Simulation summary

HSE06@PBE gives orthorhombic ordered InCl0.5I0.5 (Amm2) (-1.5% uniaxial strain along [010]) a calculated Eg of 1.47 eV.
PBE gives tetragonal Ti2HfBa3O9 (P4/mmm) (-1% uniaxial strain along [001]) a calculated Eg of 1.75 eV.